Simulation summary

| formula | case | method | remark | result |
|---|---|---|---|---|
| InAs:Be (F-43m, N_Be = 6.6×10²⁰ cm⁻³, 3.7% of In sites) | non-SOC calculation, ordered array of charge-neutral dopants, undoped r2SCAN+rVV10 cell parameters | TASK on r²SCAN geometries | not checked against measurements | VBM position above E$_F$ 0.198 eV; depth of the Fermi level below the CBM 0.897 eV |
| GaAs:Zn (F-43m, N_Zn = 6.9×10²⁰ cm⁻³, 3.12% of Ga sites) | periodic dopants in charge state q = 0, undoped lattice parameters from r2SCAN, w/o SOC | LAK on r²SCAN geometries | not checked against measurements | VBM position above E$_F$ 0.214 eV; depth of the Fermi level below the CBM 1.599 eV |
| Ge (Fd-3m) with In on 0.463% of the Ge sites (2.0×10²⁰ cm⁻³) | periodic array of neutral dopants, at the undoped r2SCAN lattice, no spin-orbit coupling, conduction band edge taken at L | TASK on r²SCAN geometries | not checked against measurements | valence band maximum minus Fermi energy for the pristine crystal with an equal number of holes in the rigid-band picture 0.170 eV; rigid-band DOS at E$_F$ of the host at the same p-type carrier concentration 1.9e+21 per eV per cm³ |
| InP:Mg (F-43m, N_Mg = 7.3×10²⁰ cm⁻³, 3.7% of In sites) | non-SOC calculation, ordered array of charge-neutral dopants, undoped r2SCAN+rVV10 cell parameters | HSE06 on r²SCAN geometries | not checked against measurements | valence band maximum minus Fermi energy for the pristine crystal with an equal number of holes in the rigid-band picture 0.204 eV; rigid-band DOS at E$_F$ of the host at the same p-type carrier concentration 5.5e+21 per eV per cm³ |